Computed values

According to r2SCAN+rVV10, a nanosheet of monoclinic IrNiSe4 (C2/m) (2 ML) has a cleaving energy of 0.7 J/m^2.

According to r2SCAN meta-GGA, tetragonal YCuP (I4_1md) has a lattice parameter a of 3.925 Å and a c-axis lattice parameter of 13.65 Å.

At the DFT (PBEsol) level, the (010) surface of Pb3CdSeTe3 (Cm) (4.4 Å film) shows an E_surf of 0.2 J/m^2.

According to r2SCAN meta-GGA, the (110) facet of tetragonal MnAuAg (I4mm) (11.7-Å-thick slab) has a density of states within about 0.2 eV of the Fermi energy of 0.382 states/eV per atom and a maximum site-projected spin moment of 4.259 μ_B.

At the DFT (PBEsol) level, Fe at the W position in hexagonal WRh3 (P6_3/mmc) (substituted fraction x = 1/6) shows a substitutional energy of 1.0 eV.

According to DFT-LDA, rhombohedral Ca2BiS (R-3m) (remark: doubtful: it includes the strain energy of another functional's geometry) has an enthalpy of formation of -1.5 eV atom⁻¹.

At the MACE-MPA-0 (machine-learned potential) level, monoclinic FeCo6Pd2 (C2/m) shows an average volume per atom of 12 Å³ per atom.

According to HSE06 hybrid DFT, the (010) facet of orthorhombic GeS2 (Fdd2) (9.4-Å-thick slab) has a calculated minimum vertical band gap of 2.709 eV.

At the DFT (PBEsol) level, Bi at the Ir position in cubic Sc2Ir2O7 (Fd-3m) (substituted fraction x = 1/8) shows a density of states within about 0.4 eV of the Fermi energy of 0.384 states/eV per atom.

At the r2SCAN meta-GGA level, the (101) facet of tetragonal RhCo4Al5 (P4/mmm) (11.2-Å-thick slab) shows an E_vac − EF of 4.1 eV.

According to r2SCAN+SOC, a neutral vacant Al site in hexagonal YPd3Al2 (P6_3/mmc) (36-site supercell) has a density of states within about 0.4 eV of the Fermi energy of 0.420 states/eV per atom.

According to HSE03, a sheet of SbBO3 (P-1) (2 layers) has a calculated minimum vertical band gap of 4.664 eV.

According to r2SCAN meta-GGA, tetragonal TaMnGa2 (P4/mmm) has a lattice parameter a of 3.956 Å and a c-axis lattice parameter of 3.882 Å.

According to HSE06 hybrid DFT, the (100) facet of monoclinic CsSbF4 (C2) (3.8-Å-thick slab) has a mean nearest-neighbour distance of 2.132 Å, an extent of the slab's atomic coordinates along the surface normal of 2.571 Å and a min. internuclear distance of 1.918 Å.

In experiments on Cu2HgSnSe4 (I-42m), a = 5.818, c = 11.48 Å (stannite, 300 K). At the r2SCAN meta-GGA level, stannite-type Cu2HgSnSe4 shows a lattice parameter a of 5.872 Å and a c-axis lattice parameter of 11.47 Å.

According to DFT (PBEsol), Cr3B2 (P4/mbm) has a wavenumber of the lowest-lying optical phonon at the Brillouin zone centre (negative if imaginary) of 223.7 cm-1.

At the PBEsol+DMFT level, rhombohedral V3CrSnTe8 (R3m) shows a highest long-lived on-site d-electron moment in the paramagnetic (PM) phase of 3.451 μ_B and a largest instantaneous d-electron local moment of 3.654 μ_B.

According to DFT (PBEsol), Se substituting for P in CrCoP (Pnma) (1 in 8) has a substitutional energy of 2.1 eV.

At the rev-vdW-DF2 level, YbLu3O4Cl4 (Pm) shows a crystal density of 6.853 g cm⁻³, a mean nearest-neighbour distance of 2.387 Å, a lattice parameter a of 6.413 Å, a b of 3.702 Å, a c-axis lattice parameter of 9.470 Å and a lattice angle β of the conventional cell of 103.1 °.

According to HSE12, S substituting for O (3-fold site) in LuBiO4 (C2/c) (1 in 16) has a calculated widest gap in the density of states around EF of 2.657 eV and a calculated ε(lowest unoccupied) − ε(highest occupied) of 2.165 eV.

At the HSE06 hybrid DFT level, Br at the S position (site 1 of 4) in monoclinic CdHgSSe (Cm) (substituted fraction x = 1/8) (remark: doubtful: it includes the strain energy of another functional's geometry) shows a substitutional energy of 0.2 eV.

According to DFT (PBEsol), Si at the Sb position in cubic ZrRuSb (F-43m) (substituted fraction x = 1/8) has a substitutional energy of 0.8 eV.

At the r2SCAN+D3(BJ) level, the neutral N self-interstitial in monoclinic In3Ga2N5 (Cm) (30-atom supercell, elemental reference states) (remark: doubtful: it includes the strain energy of another functional's geometry) shows a ΔEf of 3.3 eV.

According to r2SCAN meta-GGA, the (10-11) facet of rhombohedral RhCo4 (R-3m) (8.8-Å-thick slab) (remark: doubtful: it includes the strain energy of another functional's geometry) has an E_surf of 2.4 J/m^2.

At the r2SCAN meta-GGA level, Au substituting for Cu in Mg6Pd2Cu (P-3m1) (1 in 4) shows a substitutional energy of -1.2 eV.

At the r2SCAN meta-GGA level, the (11-20) facet of rhombohedral AcGaF6 (R-3m) (10.7-Å-thick slab) shows a CBM depth below vacuum of 2.4 eV.

At the HSE06 hybrid DFT level, N substituting for O (3-fold site) in BaNiSe2O8 (R-3) (1 in 32) shows a calculated widest gap in the density of states around EF of 2.996 eV, a calculated ε(lowest unoccupied) − ε(highest occupied) of 2.996 eV, a total spin magnetic moment of the cell of 9 μ_B and a maximum site-projected spin moment of 1.782 μ_B.

At the vdW-DF3-opt2 level, tetragonal Ti2VMo5 (I4/mmm) shows a density of states within about 0.4 eV of the Fermi energy of 1.036 states/eV per atom.

At the DFT (PBEsol) level, the (100) facet of tetragonal BaCaSb (P4/nmm) (9.9-Å-thick slab) shows a density of states within about 0.2 eV of the Fermi energy of 1.261 states/eV per atom.

According to HISS, the (100) surface of W4Mo (I4/m) (10.6 Å film) (remark: doubtful: it includes the strain energy of another functional's geometry) has an E_surf of 4.5 J/m^2.

At the HSE06 hybrid DFT level, a neutral Zr vacancy (site 1 of 2) in Zr2MoN3 (C2/m) (36-atom cell) shows a density of states within about 0.4 eV of the Fermi energy of 0.263 states/eV per atom.

According to r2SCAN meta-GGA, a neutral vacant Zr site in cubic ZrPd3 (Pm-3m) (32-site supercell) (remark: doubtful: the average over energy may be far from the value at the Fermi level itself, and can even change the other way) has a density of states within about 0.4 eV of the Fermi energy of 0.202 states/eV per atom.